DFT results

Calculations on Fe2Ni [#139] (-1.6% equibiaxial strain in (001)) with PBE yield a V/N of 11 Å3/atom.
Calculations on wurtzite InP [P63mc] (at 1 GPa) with Vashishta (force field) yield a wavenumber of the lowest-lying optical phonon at the Brillouin zone centre (negative if imaginary) of 68.25 1/cm.